{"compound": "Pd3Au2Zn2", "space_group": "C2/m, no. 12", "method": "r²SCAN", "reflectance (λ = 450 nm) [%]": 53, "reflectance (λ = 550 nm) [%]": 56, "reflectance (λ = 633 nm) [%]": 57, "reflectance (λ = 650 nm) [%]": 57}
{"compound": "TiRuSi", "space_group": "Pnma, no. 62", "method": "r²SCAN", "average QTAIM charge of Ti [e]": 1.47, "average QTAIM charge of Ru [e]": -1.39, "average QTAIM charge of Si [e]": -0.09}
{"compound": "bismuthinite (Bi2S3)", "space_group": "Pnma", "experiment": "electronic permittivity 10.9 (orthorhombic)", "method": "r2SCAN shifted to the HSE06 gap with spin–orbit coupling", "static refractive index n(0)": 3.62, "optical permittivity ε_opt": 13.1, "index of refraction at 589 nm": 4.67, "zero-frequency electronic birefringence Δn(0)": 0.369, "double refraction for 589 nm light": 0.973, "energy at which direct absorption first reaches 1 per micrometre [eV]": 1.55}
{"compound": "ZrTa3Ru4", "space_group": "Pmmm, no. 47", "method": "r²SCAN", "density of states at the Fermi energy [per eV per atom]": 0.76}